First-principles data

According to r2SCAN meta-GGA, interstitial H in loosely packed, low-density amorphous InGaZnO4 (5.24 g/cm³) (168-atom model no. 1) (remark: a learned potential made the glass; the activation energy is too high, to judge by measurements) has a macroscopic migration barrier, highest saddle on the easiest long-range path minus deepest-site energy, q = +1 of 1.29 eV.